Calculated properties

a-Al2O3 functionalized with OH at 7.2 groups/nm², reacted OH (turned into H2O (with H from the slab, on Al)), surface coverage 0.90 nm⁻²; r2SCAN on r2SCAN+rVV10 geometries (remark: one small patch, and a learned potential made the glass; the surface is metastable, as it has a lower form; other products may be lower); shift of the vacuum level by the adsorbate (relative to the adsorbate-free surface): -0.43 eV